Crystal, Space group, Case, Method, Remark, Result
PdPt2AgO6, Cmmm, +0.8% biaxial strain in the (001) plane, r2SCAN, -, longest distance from Ag to its first shell of neighbours 2.561 Å; strain normal to the (001) plane -0.771 %
Al6Sn5, "R-3c, #167", -, PBEsol, -, formation energy 0.14 eV per atom
Ni6SiC2F6, "P-31m, #162", -, r2SCAN+rVV10, -, density 5.595 g/cm³; mean distance to the nearest neighbour 2.000 Å; lattice constant a 5.228 Å; lattice constant c 6.498 Å; mean distance from the Ni site to its 6 nearest neighbours 2.058 Å
Ca2CoOsO6, I4/m, -, BEEF-vdW, -, formation energy -1.83 eV per atom
TiCo2Ni, "I-4m2, #119", -, PBEsol, -, orbital moment of the most magnetic element 0.051 μB
NaGaS2, "I-42d, #122", -, HSE06, -, volume 23.0 Å³ per atom
Cs2AuH5, "I4mm, #107", -1% (001) biaxial strain, SevenNet-l3i5 (machine-learned potential), -, "energy relative to the unstrained cell 0.251 meV/atom; mean in-plane stress, positive in tension -0.181 GPa"
Sr2Ag2PSb, "P-6m2, #187", -, HSE06, doubtful: it includes the strain energy of another functional's geometry, formation energy -0.81 eV per atom
CaTiBr5, "C2/c, #15", -, PBEsol, -, magnetic moment 0.14 μB per atom
TiMoGe4, "F222, #22", -, LDA, doubtful: it includes the strain energy of another functional's geometry, formation energy -0.34 eV per atom
niobium digermanide, "I4/mmm, #139", -1.5% (001) biaxial strain, HSE06, -, volume 15.7 Å³ per atom
In4As3PS4, "Cm, #8", -, PBEsol, -, formation energy -0.33 eV per atom
WCo5PtAl, "Amm2, #38", -, PBEsol, -, volume 11.7 Å³ per atom
FePt5, "Cmmm, #65", -, PBEsol, -, density of states within about 0.2 eV of the Fermi level 1.030 states/eV per atom; spin polarisation near the Fermi level -16.13 %; largest spin moment on one atom 3.195 μB; orbital moment of the most magnetic element 0.052 μB
CoNiAl2, "P4/mmm, #123", -, HSE06, -, formation energy -0.57 eV per atom
FeCo2Ga3, "P4/mmm, #123", -, SevenNet-0 (machine-learned potential), -, bulk modulus 147 GPa
Hf5MoRu4, P4/mmm, -, r2SCAN, -, lattice constant a 3.234 Å; lattice constant c 16.37 Å; density 13.51 g/cm³; mean distance to the nearest neighbour 2.800 Å
C4F6, "R-3m, #166", +3% (0001) biaxial strain, HSE06+D3, without LO-TO splitting, highest zone-center phonon 2441 cm⁻¹
magnesium orthostannate, "C2/m, #12", -, HSE06, -, calculated smallest direct gap 4.566 eV; hole mass (harmonic mean over directions) 2.459 m_e; median energy of the optical transitions 11.44 eV
Al3B4Sb5As2, "Imm2, #44", -, r2SCAN+rVV10, doubtful: it includes the strain energy of another functional's geometry, formation energy 0.19 eV per atom
Sc3Au2In, "P4/mmm, #123", -, HSE06, doubtful: it includes the strain energy of another functional's geometry, formation energy -0.74 eV per atom
Ta3AgAu2Zn6, "Cmmm, #65", -, r2SCAN+rVV10, -, density of states within about 0.4 eV of the Fermi level 0.346 states/eV per atom
MgMn2NbO6, "P1, #1", -, CHGNet 0.3.0 (machine-learned potential), -, shear modulus (Hill average) 40.28 GPa; Young's modulus (Hill average) 108.4 GPa; Poisson's ratio (Hill average) 0.345; longitudinal speed of sound in a polycrystal 6.039 km/s; transverse speed of sound in a polycrystal 2.938 km/s; elastic Debye temperature 435.4 K
Au3Pd, I4/mmm, -, HSE06, -, calculated band gap 0.00 eV
Pb2Zr3O8, "C2/m, #12", -, PBEsol, -, electron effective mass 1.28 electron masses
Sc2Rh4SnGe, "P4/nmm, #129", -, r2SCAN+rVV10, doubtful, density of states within about 0.4 eV of the Fermi level 0.298 states/eV per atom
Zn3PdGa2Al3, "P-62m, #189", -, PBEsol, -, volume 15.7 Å³ per atom
TiPt, "P4/nmm, #129", -, optB86b-vdW, -, density of states within about 0.2 eV of the Fermi level 1.120 states/eV per atom; mean Fermi velocity 3.228 10⁵ m/s
Ag5PdAl, "P1, #1", -, r2SCAN, -, lattice constant a 4.828 Å; lattice constant b 4.994 Å; lattice constant c 5.033 Å; density 9.649 g/cm³; mean distance to the nearest neighbour 2.758 Å; shortest distance from Pd to its first shell of neighbours 2.691 Å
TiPt6Sn, "P4/mmm, #123", -, TM, -, formation energy -0.67 eV per atom
TiSnPtS6, "R3, #146", -, TASK, doubtful, electron effective mass 1.32 electron masses
Mg2MoO5, Cmcm, at 10 GPa, r2SCAN, -, calculated smallest direct gap 2.390 eV